Simulation summary

VMn2GaO6 in R3, +1.6% biaxial strain in the (0001) plane, other dimensions held | PBEsol | total magnetic moment per atom 1.00 μB per atom
YMnFeGe2 in I-4m2, -0.75% biaxial strain in the (001) plane | HSE06 | total magnetic moment per atom 1.16 μB per atom
CaRhCoP2 in I-4m2, -0.75% biaxial strain in the (100) plane | r2SCAN | total magnetic moment per atom 0.21 μB per atom
MnGe2O5 in P-1, on the lattice of HgGe2O5 | HSE06 | total magnetic moment per atom 0.62 μB per atom